DFT results

vdW-DF3-opt2 gives B6P (R-3m, rhombohedral) a compressional wave velocity vp of 13.2 km/s, a transverse sound velocity vt of 8.54 km/s and a ΘD of 1356 K. When B6P (R-3m) is measured, the Debye temperature is 1160 K (boron carbide type, from elastic constants, sound velocities).
r2SCAN0 gives sapphire (Al2O3) a formation enthalpy of -3.39 eV atom⁻¹. In the lab, it shows a formation enthalpy of -1675.7 kJ/mol, or -3.4735 eV/atom (corundum, single crystal, 298.15 K, combustion calorimetry).